{"compound": "MoW5Ta2", "space_group": "Pbam", "system": "neutral vacancy on the tantalum sublattice, 32-atom cell, from the pure elements", "method": "TM", "remark": "doubtful: it includes the strain energy of another functional's geometry", "formation energy E_f [eV]": 5.4}
{"compound": "Mn6CN2", "space_group": "P-31m", "system": "neutral Mn vacancy, 27-atom cell, from the pure elements", "method": "DFT-r2SCAN", "formation energy E_f [eV]": 1.6}
{"compound": "AlGa2YN4", "space_group": "Pmm2", "system": "neutral yttrium-on-gallium antisite defect, 32-atom cell, from the pure elements", "method": "DFT (LDA)", "remark": "doubtful: it includes the strain energy of another functional's geometry", "formation energy E_f [eV]": -1.9}
{"compound": "MoTa4Se10", "space_group": "Cm", "system": "neutral vacancy on the selenium sublattice (site 1 of 10), 45-atom cell, from the pure elements", "method": "rev-vdW-DF2", "remark": "doubtful: it includes the strain energy of another functional's geometry", "formation energy E_f [eV]": 2.7}
{"compound": "AuLa2LiO2Se2", "space_group": "P-4m2", "system": "neutral selenium-on-gold antisite defect, 32-atom cell, from the pure elements", "method": "DFT-PBEsol", "formation energy E_f [eV]": 1.5}
{"compound": "Ge7SSe5Te", "space_group": "Cm", "system": "neutral Ge interstitial, 42-atom cell, from the pure elements", "method": "DFT-r2SCAN", "remark": "doubtful: it includes the strain energy of another functional's geometry", "formation energy E_f [eV]": 2.5}
{"compound": "Ca3STe2", "space_group": "P-3m1", "system": "neutral oxygen in an interstitial position, 24-atom cell, from the pure elements", "method": "DFT-PBEsol", "formation energy E_f [eV]": -1.3}
{"compound": "Pd3PtMg2", "space_group": "Cmmm", "system": "neutral boron in an interstitial position, 36-atom cell, from the pure elements", "method": "DFT-PBEsol", "formation energy E_f [eV]": 0.6}
{"compound": "Ti4SiN2", "space_group": "Cmcm", "system": "neutral titanium-on-silicon antisite defect, 42-atom cell, from the pure elements", "method": "DFT-r2SCAN", "formation energy E_f [eV]": 3.2}
{"compound": "Ga7InP5As3", "space_group": "Cm", "system": "neutral indium-on-arsenic antisite defect (site 2 of 3), 32-atom cell, from the pure elements", "method": "MS-B86bl", "remark": "doubtful: it includes the strain energy of another functional's geometry", "formation energy E_f [eV]": 2.4}
{"compound": "MoW3Ta2N6", "space_group": "P3m1", "system": "neutral tantalum-on-molybdenum antisite defect, 48-atom cell, from the pure elements", "method": "DFT-PBEsol", "formation energy E_f [eV]": -1.2}
{"compound": "Sr10Si10O", "space_group": "C2/m", "system": "neutral nitrogen in an interstitial position, 42-atom cell, from the pure elements", "method": "DFT-PBEsol", "formation energy E_f [eV]": -1.1}
{"compound": "Al3AgSc4", "space_group": "Pmmm", "system": "neutral silver-on-aluminum antisite defect (site 1 of 2), 32-atom cell, from the pure elements", "method": "r2SCAN+SOC", "remark": "doubtful: it includes the strain energy of another functional's geometry", "formation energy E_f [eV]": 0.4}
{"compound": "GeSiC", "space_group": "P1", "system": "neutral Si-on-Ge antisite (site 1 of 4), 48-atom cell, from the pure elements", "method": "DFT-r2SCAN", "formation energy E_f [eV]": -0.3}
{"compound": "W4Nb3", "space_group": "R-3m", "system": "neutral tungsten-on-niobium antisite defect (next to 4 Nb and 4 W), 28-atom cell, W-rich", "method": "DFT-PBEsol", "formation energy E_f [eV]": -0.2}
{"compound": "AsSe2", "system": "neutral vacancy on the arsenic sublattice in a sheet, 30-atom cell, Se-rich", "method": "DFT-r2SCAN", "remark": "doubtful", "formation energy E_f [eV]": 1.5}
{"compound": "Al3In3P2As4", "space_group": "C222", "system": "neutral arsenic-on-aluminum antisite defect (next to 4 As), 24-atom cell, from the pure elements", "method": "DFT-r2SCAN", "formation energy E_f [eV]": 2.8}
{"compound": "CaBaGeS4", "space_group": "P21/m", "system": "neutral vacancy on the calcium sublattice, 56-atom cell, from the pure elements", "method": "DFT-PBEsol", "formation energy E_f [eV]": 6.6}
{"compound": "AlGa5N4As2", "space_group": "Cm", "system": "neutral vacancy on the gallium sublattice (site 3 of 5), 36-atom cell, from the pure elements", "method": "r2SCAN+rVV10", "formation energy E_f [eV]": 3.2}
{"compound": "La9AlSn2", "space_group": "P4/mmm", "system": "neutral Al-on-Sn antisite, 24-atom cell, from the pure elements", "method": "DFT-HSE06", "remark": "doubtful: it includes the strain energy of another functional's geometry", "formation energy E_f [eV]": 1.2}
{"compound": "Cu2Ni3La", "space_group": "P6/mmm", "system": "neutral lanthanum self-interstitial, 36-atom cell, from the pure elements", "method": "WC", "remark": "doubtful: it includes the strain energy of another functional's geometry", "formation energy E_f [eV]": 0.5}
{"compound": "Hg6CdTe7", "space_group": "Cm", "system": "neutral vacancy on the tellurium sublattice (site 7 of 7), 42-atom cell, from the pure elements", "method": "DFT-HSE06", "remark": "doubtful: it includes the strain energy of another functional's geometry", "formation energy E_f [eV]": 1.6}
{"compound": "Ag2Pd2Sr7", "space_group": "Imm2", "system": "neutral vacancy on the strontium sublattice (next to 3 Ag and 2 Pd), 33-atom cell, from the pure elements", "method": "mBEEF", "remark": "doubtful: it includes the strain energy of another functional's geometry", "formation energy E_f [eV]": 1.1}
{"compound": "VCsP2S7", "space_group": "C2", "system": "neutral vacancy on the sulfur sublattice (site 2 of 4), 33-atom cell, from the pure elements", "method": "DFT-r2SCAN", "formation energy E_f [eV]": 1.3}
{"compound": "AgCuIn4", "space_group": "Fmmm", "system": "neutral Ag interstitial, 24-atom cell, from the pure elements", "method": "DFT-HSE06", "remark": "doubtful: it includes the strain energy of another functional's geometry", "formation energy E_f [eV]": 0.5}
{"compound": "Bi5SbTe9", "space_group": "P3m1", "system": "neutral vacancy on the bismuth sublattice (site 1 of 5), 45-atom cell, from the pure elements", "method": "r2SCAN+D3(BJ)-ATM+SOC", "formation energy E_f [eV]": 2.4}
{"compound": "SnCsSb", "space_group": "C2/m", "system": "neutral vacancy on the antimony sublattice, 36-atom cell, from the pure elements", "method": "DFT-PBEsol", "formation energy E_f [eV]": 0.7}
{"compound": "Sb3O4Cl", "space_group": "P2/c", "system": "neutral vacancy on the antimony sublattice (3-fold site), 32-atom cell, from the pure elements", "method": "DFT-PBEsol", "formation energy E_f [eV]": 3.8}
{"compound": "MoZrSeTe3", "space_group": "P3m1", "system": "neutral vacancy on the tellurium sublattice (site 3 of 3), 24-atom cell, from the pure elements", "method": "DFT-HSE06", "remark": "doubtful: it includes the strain energy of another functional's geometry", "formation energy E_f [eV]": 1.3}
{"compound": "AlMoTi2", "space_group": "P4/mmm", "system": "neutral vacancy on the titanium sublattice, 32-atom cell, from the pure elements", "method": "MACE-MPA-0 (machine-learned potential)", "formation energy E_f [eV]": 3.1}
{"compound": "Zn8S5SeTe2", "space_group": "P3m1", "system": "neutral vacancy on the sulfur sublattice (site 5 of 5), 64-atom cell, from the pure elements", "method": "r2SCAN+D4", "formation energy E_f [eV]": 4.2}
{"compound": "TlCuTiTe3", "space_group": "P-1", "system": "neutral Tl-on-Te antisite (next to 3 Ti), 36-atom cell, from the pure elements", "method": "DFT-r2SCAN", "formation energy E_f [eV]": 1.9}